- Sr2Bi2Ti2OF2 in I4/mmm, neutral F vacancy, F-rich: DFT (r2SCAN) formation energy 6.59 eV
- CuHg₂GaTe₄ in #121, v_Hg⁰, Hg-rich conditions: r2SCAN+rVV10 formation energy 0.51 eV
- CoNi₇Si₈ in #2, v_Co⁰, Co-rich conditions: DFT (r2SCAN) formation energy 2.10 eV
- Sr2CrN3 in P-1, neutral N vacancy, site 2i at 0.31 0.92 0.49, N-rich: DFT (r2SCAN) formation energy 2.77 eV
- Mg2SnGeN4 in Pmn21, neutral Mg vacancy, Mg-rich: DFT (r2SCAN) formation energy 6.94 eV
- Ni₃B in #62, v_Ni⁰, Wyckoff 8d, x = 0.18, y = 0.06, z = 0.66, nickel-rich growth: DFT (r2SCAN) formation energy 1.51 eV
- junitoite (CaZn₂Si₂O₇·H₂O), v_Si⁰, Si-rich conditions: DFT (r2SCAN) formation energy 12.66 eV
- triclinic WO₃, v_W⁰, W-rich chemical potentials, position 2i, (x, y, z) = (0.24, 0.02, 0.28): DFT (r2SCAN) formation energy 13.69 eV
- Ti₄C₃N in #221, v_C⁰, C-rich conditions: DFT (r2SCAN) formation energy 0.77 eV
- wurtz-stannite AgCd₂GaS₄, v_Ga⁰, Ga-rich conditions: DFT (r2SCAN) formation energy 5.05 eV
- Mn3GeC in I4/mcm, neutral Ge vacancy, Ge-rich: DFT (r2SCAN) formation energy 1.92 eV
- wurtzite-stannite Ag₂ZnGeS₄, v_Ag⁰, Ag-rich conditions: DFT (r2SCAN) formation energy 0.83 eV
- Fe₅SiB₂ in #140, v_Fe⁰, Wyck. 16l, x/a = 0.17, y/b = 0.67, z/c = 0.14, Fe-rich chemical potential limit: DFT (r2SCAN) formation energy 1.68 eV
- HfZrMnIr in #216, v_Hf⁰, Hf-rich conditions: DFT (r2SCAN) (remark: ends as Mn on Hf's site beside a vacancy of Mn) formation energy 1.07 eV
- Mg₃₀CdZnO₃₂ in #123, v_O⁰, 2h site at (0.5, 0.5, 0.26), O-rich conditions: DFT (r2SCAN) formation energy 5.41 eV
- Cu2TiTe3 in C2/m, neutral Te vacancy, site 4i at 0.42 0 0.64, Te-rich: DFT (r2SCAN) formation energy 2.64 eV